Calculated properties

AgRhO3 (silver rhodium oxide) (R-3); r2SCAN meta-GGA; volumetric mass density: 7.03 g/cm^3; energy relative to competing phases: 79 meV/atom; cohesive energy: 3.91 eV/atom; N(EF): 0.56 per eV per atom